Crystal & Symmetry & System & Theory & Remark & Result \\
\hline
Al₂CoNi₃ & Pmmm & all spins aligned parallel & DFT-PBEsol & - & lattice constant a 2.666 Å; lattice constant b 3.269 Å; lattice constant c 7.777 Å; density 7.079 g/cm³; mean distance to the nearest neighbour 2.463 Å \\
Pb₄Se₃SnTe₂ & R3̄m & - & r2SCAN+rVV10 & - & volume 30.5 Å³ per atom \\
MgNV₃ & Pm3̄m & at the lattice parameters of MgTi₃N & DFT-r2SCAN & - & density of states within about 0.2 eV of the Fermi level 0.737 states/eV per atom; spin polarisation near the Fermi level 24.66 %; elastic constant C11 137.2 GPa; elastic constant C12 171.0 GPa; elastic constant C44 87.53 GPa; largest spin moment on one atom 1.316 μB \\
CdCl₂SSr & P2/m & - & DFT-HSE06 & - & calculated band gap 2.91 eV \\
Ba2CuPd3Zn4 & C222 & -1% uniaxial strain along [100] & DFT-HSE06 & - & density of states within about 0.2 eV of the Fermi level 0.385 states/eV per atom; energy relative to the unstrained cell 0.267 meV/atom; uniaxial stress, positive in tension -0.364 GPa \\
infinite-layer CuO₂Sr & P4/mmm & -0.75% uniaxial strain parallel to [001] & PBEsol+SOC & - & density of states within about 0.2 eV of the Fermi level 0.183 states/eV per atom; mean Fermi velocity 6.624 10⁵ m/s \\
Ge₃Si₄Sn & Pmm2 & ε_biax = +1.5% in the (010) plane & DFT-PBEsol & - & volume 23.2 Å³ per atom \\
AgAuZnSiS4 & I-4 & - & PET-MAD-S 1.6 (machine-learned potential) & without LO-TO splitting & highest zone-center phonon 497 cm⁻¹ \\